Computed values

| Crystal | Symmetry | System | Functional | Remark | Result |
|---|---|---|---|---|---|
| NbVN | P31m | - | WC | - | theoretical band gap 0.00 eV |
| Ir5Pt3 | No. 123 | under an applied pressure of 2.5 GPa | DFT (r2SCAN) | - | volume 14.5 Å³ per atom |
| BrHHfTe | No. 160 | - | vdW-DF3-opt1 | - | volume 20.5 Å³ per atom |
| InPPd5 | No. 123 | fixed Ni5InP cell | DFT (PBEsol) | - | density of states within about 0.2 eV of the Fermi level 0.102 states/eV per atom |
| HfS4Se2Sn2 | No. 164 | - | DFT-LDA | - | mean electron effective mass 0.42 electron masses |
| RbZn5 | No. 191 | - | hybrid DFT (HSE06) | doubtful: it includes the strain energy of another functional's geometry | formation energy 0.12 eV per atom |
| Ba2FeO6Ta | No. 225 | - | HISS | not the ground state | theoretical band gap 3.82 eV |
| Al2Ga2Se5Te | No. 8 | - | rVV10 | - | mean electron effective mass 0.11 electron masses |
| AlB4N5 | I-4m2 | - | GFN1-xTB (tight binding) | - | lowest optical phonon at the zone centre (negative if imaginary) 217.2 cm⁻¹ |
| WRuN2 | P3m1 | - | hybrid DFT (HSE06) | doubtful: it relaxed to a cell whose proportions differ from the given one's by over 8% | density of states within about 0.2 eV of the Fermi level 0.262 states/eV per atom; mean Fermi velocity 4.675 10⁵ m/s; shear modulus (Hill average) 76.00 GPa; Young's modulus (Hill average) 210.3 GPa; elastic constant C11 379.4 GPa; elastic constant C12 225.9 GPa |
| AuCs2H6In | No. 8 | - | DFT (PBEsol) | without LO-TO splitting | highest zone-center phonon frequency 2040 cm⁻¹ |
| BaMgSeTe | No. 6 | - | DFT (PBEsol) | - | bulk modulus 42 GPa |